Computed values

Q: What does PW6B95-D3(BJ)//ωB97X-D3(BJ) give for the gas-phase reaction TaF₅ + CH₃CH₂OH → Ta(CH₃CH₂O)F₄ + HF (remark: the same calculation in ωB97M-V missed its lab check on activation energies; the saddle lies below the separated products)?
A: The activation enthalpy at 298 K (from separated reactants, singlet path) is -12.2 kJ/mol.

Task: estimate the r2SCAN-D4//ωB97X-D3(BJ) result for the gas-phase conversion of Ti(CH₃)Cl₃ to Ti(SiCl₃)(CH₃)Cl₂ via silylation by Si₂Cl₆ with release of SiCl₄ (remark: not checked against measurements).
Answer: activation enthalpy at 298 K (from separated reactants, singlet path) 213.7 kJ/mol

Task: estimate the ωB97M-V//ωB97X-D3(BJ) result for the gas-phase insertion TiCpCl3 + SiF2 → Ti(SiClF2)CpCl2 (remark: this method missed its lab check on activation energies).
Answer: activation enthalpy at 298 K (from separated reactants, singlet path) 2.7 kJ/mol

Task: estimate the CCSD(T)//ωB97X-D3(BJ) result for the gas-phase oxidative addition Pt(CH3)2(CO)2 + H2O → PtH(CH3)2(OH)(CO)2 (remark: the same calculation in ωB97M-V missed its lab check on activation energies; its basis overbinds saddles with such heavy atoms, so the barrier is probably too low).
Answer: activation enthalpy at 298 K (from separated reactants, singlet path) 277.2 kJ/mol

Q: What does r2SCAN-D4//ωB97X-D3(BJ) give for the gas-phase conversion of VCl₄ to V(SiHCl₂)Cl₃ via silylation by SiH₂Cl₂ with release of HCl (remark: not checked against measurements; spin-contaminated)?
A: The activation enthalpy at 298 K (from separated reactants, doublet path) is 154.5 kJ/mol.

Q: What does PW6B95-D3(BJ)//ωB97X-D3(BJ) give for the gas-phase reaction Mo(OH)₃F₃ + H₂O → Mo(OH)₄F₂ + HF (remark: the same calculation in ωB97M-V missed its lab check on activation energies)?
A: The activation enthalpy at 298 K (from separated reactants, singlet path) is 40.4 kJ/mol.

Task: estimate the r2SCAN-D4//ωB97X-D3(BJ) result for the gas-phase reaction ReF₆ + N₂H₄ → Re(NH₂NH)F₅ + HF (remark: the same calculation in ωB97M-V missed its lab check on activation energies; strong spin-orbit coupling is left out).
Answer: activation enthalpy at 298 K (from separated reactants, doublet path) 0.4 kJ/mol

Task: estimate the PBE0-D3(BJ)//ωB97X-D3(BJ) result for the metathesis reaction RuCl₄ + SiH(CH₃)₃ → RuHCl₃ + SiCl(CH₃)₃ in the gas phase (remark: not checked against measurements; a ground state's spin is unsure).
Answer: activation enthalpy at 298 K (from separated reactants, singlet path) 18.7 kJ/mol

Q: What does PBE0-D3(BJ)//ωB97X-D3(BJ) give for the gas-phase oxidative addition Rh(acac)(cod) + N2H4 → Rh(acac)(NH2)2(cod) (acac: acetylacetonate, cod: 1,5-cyclooctadiene) (remark: the same calculation in ωB97M-V missed its lab check on activation energies; spin-contaminated)?
A: The activation enthalpy at 298 K (from separated reactants, singlet path) is 198.9 kJ/mol.

Task: estimate the PW6B95-D3(BJ)//ωB97X-D3(BJ) result for the gas-phase abstraction Al(CH₃CH(CH₃)O)(CH₃)₂ + O → Al(CH₃C(CH₃)O)(CH₃)₂ + OH (remark: the same calculation in ωB97M-V missed its lab check on activation energies; the saddle lies below the separated products).
Answer: activation enthalpy at 298 K (from separated reactants, triplet path) -143.2 kJ/mol

Task: estimate the PW6B95-D3(BJ)//ωB97X-D3(BJ) result for the gas-phase conversion of ReF₆ to Re(SiCl₃)F₅ via silylation by Si₂Cl₆ with release of SiCl₃F (remark: not checked against measurements; strong spin-orbit coupling is left out).
Answer: activation enthalpy at 298 K (from separated reactants, doublet path) 206.6 kJ/mol

Task: estimate the PW6B95-D3(BJ)//ωB97X-D3(BJ) result for the gas-phase protolysis Pt(CH3)2(CO)2 + CH3OH → Pt(CH3O)(CH3)(CO)2 + CH4 (remark: the same calculation in ωB97M-V missed its lab check on activation energies).
Answer: activation enthalpy at 298 K (from separated reactants, singlet path) 163.4 kJ/mol

Q: What does PBE0-D3(BJ)//ωB97X-D3(BJ) give for the gas-phase abstraction Rh(MeCp)(chd) + CH3 → Rh(cyclo[C(CH2)CHCHCHCH])(chd) + CH4 (chd: 1,3-cyclohexadiene) (remark: the same calculation in ωB97M-V missed its lab check on activation energies)?
A: The activation enthalpy at 298 K (from separated reactants, doublet path) is 27.8 kJ/mol.

Q: What does PBE0-D3(BJ)//ωB97X-D3(BJ) give for the gas-phase ligand exchange Cu(P(CH3)3)(acac) + Zn(C2H5)2 → Cu(P(CH3)3)(C2H5) + Zn(C2H5)(acac) (acac: acetylacetonate) (remark: not checked against measurements; the saddle lies below the separated products; a lower saddle may exist)?
A: The activation enthalpy at 298 K (from separated reactants, singlet path) is -23.2 kJ/mol.

Q: What does r2SCAN-D4//ωB97X-D3(BJ) (ωB97X-V for some structures) give for the gas-phase oxidative addition Ru(cymene) + H2S → RuH(cymene)(SH) (cymene: p-cymene) (remark: the same calculation in ωB97M-V missed its lab check on activation energies; spin-contaminated)?
A: The activation enthalpy at 298 K (from separated reactants, singlet path) is -77.3 kJ/mol.

Q: What does PBE0-D3(BJ)//ωB97X-D3(BJ) give for the gas-phase protolysis WCl5I + HI → WCl4I2 + HCl (remark: the same calculation in ωB97M-V missed its lab check on activation energies)?
A: The activation enthalpy at 298 K (from separated reactants, singlet path) is 105.6 kJ/mol.

Task: estimate the PBE0-D3(BJ)//ωB97X-D3(BJ) result for the gas-phase protolysis of (cyclopentadienyl)(1,5-cyclooctadiene)iridium, Ir(cod)Cp + N₂H₄ → Ir(NH₂NH)(cod) + CpH (cod: 1,5-cyclooctadiene) (remark: the same calculation in ωB97M-V missed its lab check on activation energies; the saddle lies below the separated products).
Answer: activation enthalpy at 298 K (from separated reactants, singlet path) 114.6 kJ/mol

Task: estimate the ωB97M-V//ωB97X-D3(BJ) result for the gas-phase abstraction Al(N(CH3)2)3 + CH3 → Al(CH3NCH2)(N(CH3)2)2 + CH4 (remark: this method missed its lab check on activation energies).
Answer: activation enthalpy at 298 K (from separated reactants, doublet path) 34.0 kJ/mol

Task: estimate the ωB97M-V//ωB97X-D3(BJ) result for the metathesis reaction SiH(CH₂CH₃)(CH₃)₂ + Zn(C₂H₅)₂ → SiH(CH₂CH₃)₂(CH₃) + Zn(C₂H₅)(CH₃) in the gas phase (remark: not checked against measurements).
Answer: activation enthalpy at 298 K (from separated reactants, singlet path) 181.9 kJ/mol

Task: estimate the ωB97M-V//ωB97X-D3(BJ) result for the bimolecular oxidative-addition reaction between RhCl(CO)(g) and PH₃(g) producing RhH(PH₂)Cl(CO)(g) (remark: this method missed its lab check on activation energies).
Answer: activation enthalpy at 298 K (from separated reactants, singlet path) -63.9 kJ/mol